Calculated properties

compound & system & theory & remark & ¹⁷O quadrupole coupling C_Q (eQV_zz/h) [MHz] & asymmetry ηQ of the quadrupole coupling tensor \\
\hline
amorphous InGaZnO4 & O atom (bonded to 1 In, 1 Ga and 1 Zn at 1.81 to 2.10 Å), defect-free, quenched sample 5 & r2SCAN & such values missed their lab check; a learned potential made the glass & 5.81 & 0.38 \\